formula & space group & case & theory & volume [Å³/atom] \\
\hline
CuCd2ScTe4 & Ama2 & - & DFT (PBEsol) & 31.8 \\
Fe$_{3}$In$_{2}$B$_{2}$ & Cmmm & FM state & DFT (PBEsol) & 11.7 \\